Simulation summary

SrCu2Sn [R-3m] was studied in r2SCAN, where its volume-normalised absorption cross-section of a small spherical particle in water over 400–700 nm equals 27 μm²/μm³ and its volume-normalised absorption cross-section of a small spherical particle in water over 700–1350 nm equals 4.4 μm²/μm³.

Within r2SCAN, YIrSi2 [Immm] is found to have a volume-normalised absorption cross-section of a small spherical particle in water over 400–700 nm of 14 μm²/μm³ and a volume-normalised absorption cross-section of a small spherical particle in water over 700–1350 nm of 7.2 μm²/μm³.

Within r2SCAN, Ba2InSn7 [P-4m2] is found to have a volume-normalised absorption cross-section of a small spherical particle in water over 400–700 nm of 12 μm²/μm³ and a volume-normalised absorption cross-section of a small spherical particle in water over 700–1350 nm of 3.8 μm²/μm³.

MgNi3Ga2 [P6_3/mmc] was studied in r2SCAN, where its volume-normalised absorption cross-section of a small spherical particle in water over 400–700 nm equals 22 μm²/μm³ and its volume-normalised absorption cross-section of a small spherical particle in water over 700–1350 nm equals 5.2 μm²/μm³.

Within r2SCAN, Sc2ZrPt9 [P4/mmm] is found to have a volume-normalised absorption cross-section of a small spherical particle in water over 400–700 nm of 6.8 μm²/μm³ and a volume-normalised absorption cross-section of a small spherical particle in water over 700–1350 nm of 3.1 μm²/μm³.

SrIrZn2Ga [P4/mmm] was studied in r2SCAN, where its volume-normalised absorption cross-section of a small spherical particle in water over 400–700 nm equals 8.3 μm²/μm³ and its volume-normalised absorption cross-section of a small spherical particle in water over 700–1350 nm equals 2.8 μm²/μm³.

La2IrZn7 [P-4m2] was studied in r2SCAN, where its volume-normalised absorption cross-section of a small spherical particle in water over 400–700 nm equals 22 μm²/μm³ and its volume-normalised absorption cross-section of a small spherical particle in water over 700–1350 nm equals 4.2 μm²/μm³.

Within r2SCAN, Sc4Ru2CuGa [R-3m] is found to have a volume-normalised absorption cross-section of a small spherical particle in water over 400–700 nm of 16 μm²/μm³ and a volume-normalised absorption cross-section of a small spherical particle in water over 700–1350 nm of 8.4 μm²/μm³.

Sc4GeAsSe2 [P2/m] was studied in r2SCAN, where its volume-normalised absorption cross-section of a small spherical particle in water over 400–700 nm equals 15 μm²/μm³ and its volume-normalised absorption cross-section of a small spherical particle in water over 700–1350 nm equals 6.4 μm²/μm³.

ScCuSi2 [Cmcm] was studied in r2SCAN, where its volume-normalised absorption cross-section of a small spherical particle in water over 400–700 nm equals 13 μm²/μm³ and its volume-normalised absorption cross-section of a small spherical particle in water over 700–1350 nm equals 4.3 μm²/μm³.

Within r2SCAN, Ca2Zn2Sn [Cmmm] is found to have a volume-normalised absorption cross-section of a small spherical particle in water over 400–700 nm of 26 μm²/μm³ and a volume-normalised absorption cross-section of a small spherical particle in water over 700–1350 nm of 3.9 μm²/μm³.

TaRu2Pt [P4/mmm] was studied in r2SCAN, where its volume-normalised absorption cross-section of a small spherical particle in water over 400–700 nm equals 6.8 μm²/μm³ and its volume-normalised absorption cross-section of a small spherical particle in water over 700–1350 nm equals 4.4 μm²/μm³.

ErCo6Ge6 [P6/mmm] was studied in r2SCAN, where its volume-normalised absorption cross-section of a small spherical particle in water over 400–700 nm equals 12 μm²/μm³ and its volume-normalised absorption cross-section of a small spherical particle in water over 700–1350 nm equals 4.8 μm²/μm³.

Within r2SCAN, Ca3ZnAl3Ge2 [P-62m] is found to have a volume-normalised absorption cross-section of a small spherical particle in water over 400–700 nm of 13 μm²/μm³ and a volume-normalised absorption cross-section of a small spherical particle in water over 700–1350 nm of 3.2 μm²/μm³.

MnRhIrAl [F-43m] was studied in r2SCAN, where its volume-normalised absorption cross-section of a small spherical particle in water over 400–700 nm equals 13 μm²/μm³ and its volume-normalised absorption cross-section of a small spherical particle in water over 700–1350 nm equals 5.5 μm²/μm³.

Within r2SCAN, Ca2AuZn2P3 [P63/mmc] is found to have a volume-normalised absorption cross-section of a small spherical particle in water over 400–700 nm of 5.1 μm²/μm³ and a volume-normalised absorption cross-section of a small spherical particle in water over 700–1350 nm of 1.3 μm²/μm³.

Within r2SCAN, La3Ge4 [Immm] is found to have a volume-normalised absorption cross-section of a small spherical particle in water over 400–700 nm of 13 μm²/μm³ and a volume-normalised absorption cross-section of a small spherical particle in water over 700–1350 nm of 6.4 μm²/μm³.

Within r2SCAN, CaAg3Al5 [Cmcm] is found to have a volume-normalised absorption cross-section of a small spherical particle in water over 400–700 nm of 12 μm²/μm³ and a volume-normalised absorption cross-section of a small spherical particle in water over 700–1350 nm of 3.8 μm²/μm³.

SrAu3Si2 [C2/m] was studied in r2SCAN, where its volume-normalised absorption cross-section of a small spherical particle in water over 400–700 nm equals 21 μm²/μm³ and its volume-normalised absorption cross-section of a small spherical particle in water over 700–1350 nm equals 5.9 μm²/μm³.

Sc3Ni4Sn4 [Immm] was studied in r2SCAN, where its volume-normalised absorption cross-section of a small spherical particle in water over 400–700 nm equals 15 μm²/μm³ and its volume-normalised absorption cross-section of a small spherical particle in water over 700–1350 nm equals 6.3 μm²/μm³.

Within r2SCAN, Mg2RhZn6 [P-3m1] is found to have a volume-normalised absorption cross-section of a small spherical particle in water over 400–700 nm of 14 μm²/μm³ and a volume-normalised absorption cross-section of a small spherical particle in water over 700–1350 nm of 2.8 μm²/μm³.

ErNiBC [P4/nmm] was studied in r2SCAN, where its volume-normalised absorption cross-section of a small spherical particle in water over 400–700 nm equals 17 μm²/μm³ and its volume-normalised absorption cross-section of a small spherical particle in water over 700–1350 nm equals 5.9 μm²/μm³.

Ca3Mg4Ga4 [Immm] was studied in r2SCAN, where its volume-normalised absorption cross-section of a small spherical particle in water over 400–700 nm equals 15 μm²/μm³ and its volume-normalised absorption cross-section of a small spherical particle in water over 700–1350 nm equals 6.7 μm²/μm³.

Ta5RuRh4 [P4/mmm] was studied in r2SCAN, where its volume-normalised absorption cross-section of a small spherical particle in water over 400–700 nm equals 10 μm²/μm³ and its volume-normalised absorption cross-section of a small spherical particle in water over 700–1350 nm equals 6.2 μm²/μm³.

Within r2SCAN, Co3Al3Si [R-3m] is found to have a volume-normalised absorption cross-section of a small spherical particle in water over 400–700 nm of 24 μm²/μm³ and a volume-normalised absorption cross-section of a small spherical particle in water over 700–1350 nm of 8.0 μm²/μm³.

Within r2SCAN, FeCu3 [R-3m] is found to have a volume-normalised absorption cross-section of a small spherical particle in water over 400–700 nm of 21 μm²/μm³ and a volume-normalised absorption cross-section of a small spherical particle in water over 700–1350 nm of 3.6 μm²/μm³.

TiTaAl [Pnma] was studied in r2SCAN, where its volume-normalised absorption cross-section of a small spherical particle in water over 400–700 nm equals 12 μm²/μm³ and its volume-normalised absorption cross-section of a small spherical particle in water over 700–1350 nm equals 4.1 μm²/μm³.

Within r2SCAN, Fe6AlGe [P4/mmm] is found to have a volume-normalised absorption cross-section of a small spherical particle in water over 400–700 nm of 16 μm²/μm³ and a volume-normalised absorption cross-section of a small spherical particle in water over 700–1350 nm of 6.4 μm²/μm³.

TiCuZn [P4/nmm] was studied in r2SCAN, where its volume-normalised absorption cross-section of a small spherical particle in water over 400–700 nm equals 14 μm²/μm³ and its volume-normalised absorption cross-section of a small spherical particle in water over 700–1350 nm equals 4.2 μm²/μm³.

HfNbSi2P2 [P4mm] was studied in r2SCAN, where its volume-normalised absorption cross-section of a small spherical particle in water over 400–700 nm equals 7.3 μm²/μm³ and its volume-normalised absorption cross-section of a small spherical particle in water over 700–1350 nm equals 5.5 μm²/μm³.

Within r2SCAN, Sr2Zn3In4Ga [P-4m2] is found to have a volume-normalised absorption cross-section of a small spherical particle in water over 400–700 nm of 13 μm²/μm³ and a volume-normalised absorption cross-section of a small spherical particle in water over 700–1350 nm of 6.2 μm²/μm³.

Within r2SCAN, Pd2V3TeS6 [P-62m] is found to have a volume-normalised absorption cross-section of a small spherical particle in water over 400–700 nm of 15 μm²/μm³ and a volume-normalised absorption cross-section of a small spherical particle in water over 700–1350 nm of 6.0 μm²/μm³.